Calculations on a slab model of the tetragonal ZrO2 (110) surface (P42/nmc, free-standing, 6 cation layers) (indexed on a 3.6 × 3.6 × 5.2 Å cell, with 1 × (3 O replaced by 2 N) on each face per 26 Å² cell) with one-shot HSE06 on r²SCAN+rVV10 orbitals and geometries (remark: not checked against measurements; it may have no barrier to the lower form; only metastable) yield a γ_surf (mean of both faces, relative to the crystal and free NH3 and H2O at 0 K) of 4.58 J m-2, an energy with respect to the bulk monoclinic (P21/c) phase and isolated NH3 and H2O molecules at 0 K of 1356.2 meV per cation, a substitution energy relative to the bare film per 3 O replaced with 2 N, with NH3 as reactant and H2O as product (negative if favourable) of 4.610 eV and an IE shift vs. bare film (from bulk E_v, avg. of both faces) of -0.68 eV.
With r²SCAN+rVV10, we obtain for a free-standing (210) film of 7 cation layers cut from antipolar orthorhombic (Pbca) HfO2 (indexed on a 10.0 × 5.2 × 5.0 Å cell, bare) (remark: not checked against measurements) a γ_surf (mean of both faces) of 2.16 J m-2, a relative energy with the bulk monoclinic (P21/c) phase set to zero of 724.4 meV per cation, a ΔE_bulk of the parent phase relative to the m-phase (P21/c) of 24.0 meV per cation and an absolute electrostatic potential energy difference between the vacuum regions on either side of the slab of 0.11 eV.